Simulation summary

- V_O–H pair near the monoclinic HfO2(001)/amorphous SiO2 heterointerface, depth in a-SiO2 = 2.0 Å, relative to interface 1: HISS (remark: one site in one model; shallow levels aren't counted; the passivant doesn't stay bonded at the defect; includes a wider rearrangement of the stack) favoured charge state with the Fermi level at the valence band edge of monoclinic HfO2 3 e, stable charge state for a Fermi level at the conduction band bottom of monoclinic HfO2 -1 e